{"compound": "bare Si(001) slab with the (2×1) reconstruction", "system": "band of the rock of CH3 bonded to Si (mixed with the wag of SiH2 bonded to C and Si; 2 modes per cell) at the reacting site after the step SiH3CH3(g) → SiH2CH3* + H* (at the two atoms of one dimer (bare Si and bare Si)), 2.4 nm² surface cell", "method": "r²SCAN+rVV10", "remark": "the product may have lower forms", "intensity-weighted mean harmonic frequency [cm-1]": 863, "harmonic vibrational frequency upon H-to-D isotopic substitution [cm-1]": 674}
{"compound": "α-cristobalite SiO2(101) with 4.9 single silanols per nm²", "system": "band of the C-H stretch of CH bonded to two C and Ru (4 modes per cell) at the reacting site after the step O-H* + Ru(EtCp)(dmpd) → O-Ru(EtCp)* + Hdmpd (dmpd = 2,4-dimethylpentadienyl), 1.6 nm² cell", "method": "rev-vdW-DF2", "remark": "such values missed their lab check in r2SCAN+rVV10; the product may have lower forms", "intensity-weighted mean harmonic frequency [cm-1]": 3115}
{"compound": "beta-Si3N4", "system": "C_Si–O_N center, charge 0, Cs symmetry, local vibrational mode: the only one, mainly a stretch of N-C", "method": "HSE06 at r²SCAN's lattice", "remark": "may lie within the host's longitudinal optical band", "harmonic frequency [cm-1]": 1193}
{"compound": "monoclinic HfO2", "space_group": "P2_1/c", "system": "C_O–Ti_Hf center, charge +2, at a 3-fold site of O, C1 symmetry, local vibrational mode: the only one", "method": "DFT-r2SCAN", "remark": "its lab check passed, but had no case like this", "harmonic frequency [cm-1]": 900, "harmonic frequency with ¹³C substituted for ¹²C at the defect C atom [cm-1]": 876}
{"compound": "alpha-Al2O3", "space_group": "R-3c", "system": "Cl_O–H_i center, charge +2, C1 symmetry, local vibrational mode: the highest of 3, mainly a stretch of O-H", "method": "RPBE at r²SCAN's lattice", "remark": "rough, as the stretch pulls hard on its neighbours", "harmonic frequency [cm-1]": 3193}